Compound; System; Functional; Remark; Result
C vacancy near the SiO2/4H-SiC(1-100) interface; in 4H-SiC, 3.8 Å from interface 2, site coordinated by 4 Si; DFT-HSE06; "one site in one model; this method missed its lab check"; "+2/+1 CTL referenced to the 4H-SiC VBM 1.40 eV; EC − ε(+2/+1) of 4H-SiC 1.74 eV; Et − Ev (+2/+1), a-SiO2 3.89 eV; EC − Et (+2/+1, a-SiO2) 3.58 eV; +1/0 CTL referenced to the 4H-SiC VBM 1.54 eV; EC − ε(+1/0) of 4H-SiC 1.60 eV"
a C dangling bond (backed by three Si) with added Cl near the interface of Al2O3 on 4H-SiC(0001); 1.0 Å into the 4H-SiC from interface 2, the C face, (000-1), of 4H-SiC against Al2O3; HISS; "one site in one model; a metastable level in HSE06; a lower structure may be missing; includes a wider rearrangement of the stack; involves a charge that breaks a bond of the interface's own; the carrier is trapped on other atoms nearby; the same calculation in HSE06 missed its lab check"; "0/-2 CTL referenced to the 4H-SiC VBM 1.34 eV; -1/-2 CTL referenced to the 4H-SiC VBM 0.83 eV"